[PBE0-D3(BJ)] gas-phase reaction AlH2(NEt2) → AlH3 + EtN=CHMe (remark: not checked against measurements): ΔH_298K for the reaction = 174.4 kJ mol⁻¹, reaction entropy at 298 K and 1 bar = 163 J/(mol K)
[LAK] LuAgSi (P-62m, #189), cell and coordinates from the r²SCAN meta-GGA: average Fermi velocity = 3.95 ×10⁵ m/s
[PBEsol on r2SCAN+rVV10 geometries] layered perovskite Sr₂TiO₄ (Ruddlesden-Popper type) with Pb occupying 4 of the Sr sites in every 4 formula units, lowest arrangement found, stress-free, space group P21/m, the ideal Ruddlesden-Popper cell's axes a ≤ b (remark: this method missed its lab check): high-frequency dielectric constant along a = 6.45, ε_∞ (E ∥ b) = 5.92, clamped-ion dielectric constant in the c direction = 5.77
[rev-vdW-DF2] SiMeCl3 adsorbed on bare C54-TiSi2(001), coverage 0.64 per nm², reacted: split into SiCH3Cl2 (on Si and Ti) and Cl (on Ti), 1 Si-Cl bond opened (remark: not checked against measurements; the thin slab distorts; the surface is metastable, as it has a lower form; other products may be lower): reactive chemisorption energy, gas-phase reference (negative = exothermic) = -2.56 eV
[r2SCAN] Pca2₁ Hf₀.₅Zr₀.₅O₂ with 6.25% Ga on cation sites, compensated by vacancies on 1.56% of O sites, (001) film, +2% biaxial strain, Hf₁₅Zr₁₅Ga₂O₆₃ SQS cell, homogeneous polarization switching via Pbcm with O crossing the cation planes (remark: not checked against measurements): ΔE_sw (switching barrier) = 183.3 meV per formula unit, energy difference between the reversed and initial states at fixed dopant positions = 5.3 meV per formula unit, half of the polarisation reversal 2P_s along the c-axis = 76.8 μC/cm²
[rev-vdW-DF2//r2SCAN+rVV10] OH-terminated SiO₂(101) (α-cristobalite, single silanols, 4.9 OH nm⁻²), etch step (*O)3Si(NH2) + HCl(g) → (*O)2SiCl(NH2) + *OH (HCl breaking the Si-O back bond), in-plane cell area of 1.63 nm² (remark: r2SCAN+rVV10 missed its lab check on barriers): ΔE‡ relative to the adsorbed reactants = 1.44 eV, relative TS energy (separated reactants = 0) = 1.08 eV, backward activation energy E_a,b = 0.01 eV, overall reaction barrier, taken as the greatest climb from any state to one after it = 1.44 eV
[r2SCAN] amorphous In-Ga-Zn oxide (In:Ga:Zn = 5:1:6), O atom (neighbours Zn at 2.05 Å (which has 4 O), Zn at 2.06 Å (4 O), In at 2.22 Å (5 O), In at 2.28 Å (5 O); H at 2.14 Å; 2.14 Å from the defect) at interstitial H (charge 0; as H on metal; nearest metals Zn at 1.8 Å, Zn at 1.9 Å, In at 2.1 Å, Zn at 2.1 Å and In at 3.2 Å) (remark: a learned potential made the glass; the structure isn't a minimum in HSE06; this form is never the stable one in HSE06): site-projected s spin magnetisation (PAW sphere) = 0.007 electrons, p-projected spin density integrated over the atomic PAW sphere = 0.154 electrons
[transition-state theory on rev-vdW-DF2//r2SCAN+rVV10] Cu2O(100) with 5.6 bridging OH per nm² (a model of copper's native oxide), reaction Ru(tmm)(CO)3 → Ru(tmm)(CO)2* + CO (Ru(tmm)(CO)3 = tricarbonyl(trimethylenemethane)ruthenium) at a full inhibitor layer of butanethiol (bound by BuSH + OH* → C4H9S* + H2O; 5.6 per nm²), less one molecule per cell,, 1.43 nm² cell, gas at 10 Pa (remark: not checked against measurements; from a constrained structure, not a true saddle; the final products' energy is unknown; with estimated vibrations): log10(r_net / s⁻¹) per site at 150 °C, competing reactions neglected = -44.9, log10(r_net / s⁻¹) per site at 250 °C, competing reactions neglected = -36.5, log10(r_net / s⁻¹) per site at 350 °C, competing reactions neglected = -30.9